{"compound": "ZnO", "system": "Tc on the Zn site, minimum-energy configuration at every charge state", "method": "DD-r2SCAN", "remark": "the spin is unsure; not checked against measurements", "(+3/+2) charge transition level above the VBM [eV]": 1.62, "shift per unit pressure of the (+3/+2) defect level measured from the valence band edge, ET − EV [meV/GPa]": -38, "d[EC − ε(+3/+2)]/dP [meV/GPa]": 53}
{"compound": "Mg3CdTe4", "space_group": "No. 215", "system": "Au on the Cd site, atomically ordered alloy", "method": "r2SCAN+rVV10 with HSE06 band edges + a polaron self-interaction correction", "remark": "spin-orbit coupling matters here, and is left out; less sure for a partly filled d or f shell; may be too deep; the host's gap may be too narrow; this method missed its lab check", "(0/−1) charge transition level above the VBM [eV]": 1.12, "(0/−1) charge transition level below the CBM [eV]": 1.64}
{"compound": "amorphous InGaZnO_x (In/Ga/Zn molar ratio 4/1/1)", "system": "O atom (neighbours Ga at 1.88 Å (which has 4 O), Ga at 1.96 Å (4 O), Zn at 2.15 Å (3 O), In at 2.16 Å (5 O); 2.33 Å from the defect) at an O vacancy (charge 0; the missing O was bonded to 2 In, 1 Ga and 1 Zn; nearest metals Zn at 1.7 Å, Ga at 2.0 Å, In at 2.4 Å, In at 2.6 Å and Ga at 3.2 Å)", "method": "r2SCAN", "remark": "not checked against measurements; a learned potential made the glass; with the core hole its sign may differ", "O 1s binding energy shift in the initial-state approximation, relative to the O mean in the pristine film [eV]": 1.10, "initial-state O 1s core-level binding energy shift relative to the same atom in the defect-free structure [eV]": 0.58}
{"compound": "initially clean, unterminated 4H-SiC(11-20) after adsorbing 7.5 nm⁻² of S", "system": "cell area 1.07 nm²", "method": "r2SCAN+rVV10", "remark": "from a provisional projection", "average S–Si ICOHP of added S atoms bonded to 1 C and 1 Si [eV]": -4.67, "average S–Si bond order (ICOBI) for added S coordinated to 1 C and 1 Si": 0.72, "⟨ICOHP⟩_S–C for added S bonded to 1 C and 1 Si [eV]": -7.10, "mean sulfur–carbon bond order ICOBI for newly added sulfur bonded to 1 carbon and 1 silicon": 0.96}